First-principles data

Within r2SCAN+rVV10, a Cl atom (bonded to Nb) of intact adsorbed NbCl5 on uncovered (111) face of iridium (adsorption density 0.98 nm⁻²) is found to have a Cl-Nb bond distance of 2.34 Å and a z − z(top heavy atom of the adsorbate-free surface) of 4.5 Å.